{"formula": "gas-phase protolytic ligand exchange between RhCl(CO)2 and (CH3)2NNH2 forming Rh(CH3N(CH3)NH)(CO)2 and HCl", "xc": "ωB97X-D3(BJ)", "Rh–N internuclear separation for the new bond in the first-listed product [Å]": 2.02, "Mayer bond order of the new Rh-N bond in the first product": 1.08, "Hirshfeld partial charge on the Rh atom of the first product [e]": 0.14, "newly formed H–Cl bond distance in product 2 [Å]": 1.28, "MBO of the newly formed H–Cl bond in product 2": 0.99}